Calculated properties

α-quartz SiO<sub>2</sub>, point defect Sc<sub>Si</sub>, charge 0, spin 1/2, about C1 symmetry, nucleus: O with 1 Si at 1.59 Å and 1 Sc at 1.91 Å, 2.94 Å from the atom with the most spin
functional: PBEsol on HSE06 geometries
remark: HSE06, which gave the structure, may spread the hole too far; the sign means little, as η is near 1
¹⁷O quadrupole coupling constant: 2.64 MHz